Within LDA, intermetallic HfCuRhIn [F4̄3m] is found to have a D(E) averaged from about 0.2 eV below to about 0.2 eV above EF of 0.605 states/eV per atom and an average electron speed at the Fermi level of 4.172 10⁵ m/s. ordered In₀.₄Al₀.₆Sb [R3̄m] was studied in PBEsol, where its D(E) averaged from about 0.2 eV below to about 0.2 eV above EF equals 0.588 states/eV per atom. Within LDA, 1T-PtSe₂ [P3̄m1] ([112̄0], [0001] shear strain component = +2.25%) (remark: doubtful: it relaxed to a cell whose proportions differ from the given one's by over 8%) is found to have a D(E) averaged from about 0.2 eV below to about 0.2 eV above EF of 0.277 states/eV per atom, an average electron speed at the Fermi level of 4.746 10⁵ m/s, a strain energy of 1.509 meV atom⁻¹ and a shear component of the stress tensor of 1.089 GPa. Within LAK, intermetallic Y₂PdZnAl₄ [Amm2] is found to have a D(E) averaged from about 0.2 eV below to about 0.2 eV above EF of 0.314 states/eV per atom. intermetallic WCu₅ [R32] was studied in PBEsol, where its D(E) averaged from about 0.2 eV below to about 0.2 eV above EF equals 0.834 states/eV per atom, its DOS spin polarization near EF equals 5.77 %, its Hill shear modulus equals 45.55 GPa, its aggregate Young's modulus Y (VRH) equals 126.7 GPa, its elastic stiffness coefficient c11 equals 282.2 GPa and its elastic stiffness coefficient c12 equals 173.7 GPa. Within HSE06+D3(BJ), 3R-NbSe2 [R3m] (+1% biaxial strain in the (0001) plane) is found to have a D(E) averaged from about 0.2 eV below to about 0.2 eV above EF of 0.700 states/eV per atom, an average electron speed at the Fermi level of 3.281 10⁵ m/s, a strain energy of 2.928 meV atom⁻¹ and an avg. in-plane stress (+ = tension) of 2.189 GPa. NbCr2 [Fd-3m] (on the lattice of VCr2) was studied in r2SCAN, where its D(E) averaged from about 0.2 eV below to about 0.2 eV above EF equals 0.975 states/eV per atom and its largest atomic spin magnetic moment equals 0.000 μB. Within r2SCAN, TiVWSi6 [Fmm2] is found to have a D(E) averaged from about 0.2 eV below to about 0.2 eV above EF of 0.282 states/eV per atom. BaSrNb₂O₆ (barium strontium niobium oxide) [Fm3̄m] (at 2.5 GPa) was studied in TM, where its D(E) averaged from about 0.2 eV below to about 0.2 eV above EF equals 0.245 states/eV per atom. Zr₂Ta₂CN [P2/m] was studied in LDA, where its D(E) averaged from about 0.2 eV below to about 0.2 eV above EF equals 0.553 states/eV per atom. Within optB88-vdW, intermetallic MgHfNi₂ [Fm3̄m] is found to have a D(E) averaged from about 0.2 eV below to about 0.2 eV above EF of 0.661 states/eV per atom and an average electron speed at the Fermi level of 5.194 10⁵ m/s. Within PBEsol, Si5C3 [Amm2] (at 16 GPa) is found to have a D(E) averaged from about 0.2 eV below to about 0.2 eV above EF of 0.271 states/eV per atom. Sc₃S₂ (scandium sulfide) [R3̄m] (+2.4% uniaxial deformation along [0001], cell otherwise fixed) was studied in PBEsol, where its D(E) averaged from about 0.2 eV below to about 0.2 eV above EF equals 0.967 states/eV per atom, its direction-averaged ωp equals 2.382 eV, its ħω_p,ab equals 2.170 eV, its free-carrier plasma energy in the c direction equals 2.759 eV, its direction-averaged resistivity scaling figure of merit (ρ0λ) equals 19.66 10⁻¹⁶ Ω m² and its ρ0λ within the basal plane equals 22.06 10⁻¹⁶ Ω m². Pt₅InGe (platinum indium germanide) [P4/mmm] was studied in AM05, where its D(E) averaged from about 0.2 eV below to about 0.2 eV above EF equals 0.463 states/eV per atom. YZn2Al [R-3m] was studied in HSE06, where its D(E) averaged from about 0.2 eV below to about 0.2 eV above EF equals 0.409 states/eV per atom and its average electron speed at the Fermi level equals 7.728 10⁵ m/s. Within optB88-vdW, intermetallic Hf₃Ru₂Ni [P4/mmm] (using the Hf₃Ru₂Ir cell parameters) is found to have a D(E) averaged from about 0.2 eV below to about 0.2 eV above EF of 0.748 states/eV per atom.